Simulation summary

crystal, space group, method, size of the As NMR quadrupolar coupling C_Q [MHz], highest-frequency As NQR line [MHz], V_zz(P) [×10²¹ V/m²], η_Q(P)
LaAsP, P2_1/c, r2SCAN, 198, 103, 10.4, 0.14